First-principles data

According to DFT-r2SCAN, the (110) facet of zvyagintsevite (Pd₃Pb) has an E_surf of 1.28 J m⁻². According to DFT-r2SCAN, the (100) facet of triclinic Bi1 Cu1 O40 Pb6 Ti16 in P1 has an E_surf of 0.59 J m⁻². According to DFT-r2SCAN, the (201̄) facet of monoclinic Bi1 Na1 O5 Si1 in C2/c has an E_surf of 0.73 J m⁻². According to r²SCAN+rVV10, the (031) surface of Sr2CaF6 in Immm has an E_surf of 0.55 J m⁻². At the r²SCAN+rVV10 level, the (110) surface of HgBeTe2 in I-42d shows an E_surf of 0.35 J m⁻². At the DFT-r2SCAN level, the (112) facet of tetragonal Li4 O1 Sr1 in P4/nmm shows an E_surf of 0.53 J m⁻². At the DFT-r2SCAN level, the (023) facet of orthorhombic As1 C1 Zr4 in Cmc2₁ shows an E_surf of 1.63 J m⁻². At the DFT-r2SCAN level, the (101̄1) facet of rhombohedral In2 Sc3 Zr3 in R3̄m shows an E_surf of 1.39 J m⁻². According to r²SCAN+rVV10, the (10-13) surface of Hf2S in P63/mmc has an E_surf of 1.78 J m⁻². According to DFT-r2SCAN, the (170) facet of orthorhombic B3 Mo1 Ta1 in Cmcm has an E_surf of 2.29 J m⁻². At the DFT-r2SCAN level, the (201) facet of orthorhombic C1 Ga3 Ta2 Zr3 in Cmcm shows an E_surf of 2.00 J m⁻². At the DFT-r2SCAN level, the (113) facet of tetragonal ordered AlAs₀.₅P₀.₅ in P4̄m2 shows an E_surf of 1.18 J m⁻². According to DFT-r2SCAN, the (221) facet of cubic Mo3 N1 Pt1 in Pm3̄m has an E_surf of 2.39 J m⁻². According to DFT-r2SCAN, the (211) surface of GaBAs2 in I-42d has an E_surf of 1.05 J m⁻². According to DFT-r2SCAN, the (231) surface of Ba12PbZn12ZrS28 in I4/m has an E_surf of 0.48 J m⁻². According to r²SCAN+rVV10, the (101̄7) facet of rhombohedral K1 N1 O3 in R3̄c has an E_surf of 0.20 J m⁻².